{"formula": "Ga solute atom at the Σ9 (114) symmetric tilt grain boundary about the [1-10] axis in body-centred cubic Mo", "case": "solute swapped for a Mo atom 3.6 Å from the plane of the boundary, one per 0.84 nm² of boundary area", "xc": "r²SCAN", "remark": "this method missed its lab check", "segregation energy ΔE_seg from a bulk Mo substitutional site (negative if bound) [eV]": 0.08}